Computed values

monoclinic ZrO2 (space group P21/c), Ge on Zr's site next to a vacancy of O, charge -1, spin 1/2, on the O site with 3 Zr at a mean 2.09 Å, about C1 symmetry, nucleus: Ge with 2 O at 1.88 to 1.93 Å, part of the defect and with the most spin by PBEsol on HSE06 geometries → ⁷³Ge quadrupolar coupling constant -38.8 MHz, Voronoi spin population of the atom 0.406 electrons
near-interface oxygen interstitial in SiO2/4H-SiC(11-20), 1.7 Å into the 4H-SiC from interface 2, bonded to 3 Si at charge +2, bonded to 1 C + 1 Si at charge -2, Fermi level at the VBM of 4H-SiC, against O2 molecules by HISS (remark: one site in one model; includes a wider rearrangement of the stack; the defect moves or rebonds away from this site; not checked against measurements) → formation energy, charge state +1 -2.23 eV
cubic ordered In0.25Al0.75As (space group No. 215), Ni at the In position (Ni_In), atomically ordered alloy by HSE (remark: this method missed its lab check) → highest stable charge state 0.00 e, lower limit of the stable charge states -2 e
gas-phase abstraction reaction between Ru(CH2CHCHCH2)(PhEt) and NH2 yielding Ru(cyclo[C(CHCH3)CHCHCHCHCH])(CH2CHCHCH2) plus NH3, PhEt: ethylbenzene by transition-state theory with Eckart tunneling on ωB97M-V//ωB97X-D3(BJ) (remark: not checked against measurements) → log10 k_HPL at 100 °C (k in cm³/molecule/s) -15.9, log10 k_HPL at 200 °C (k in cm³/molecule/s) -15.5, log10 k_HPL at 300 °C (k in cm³/molecule/s) -15.1, log10 k_HPL at 400 °C (k in cm³/molecule/s) -14.8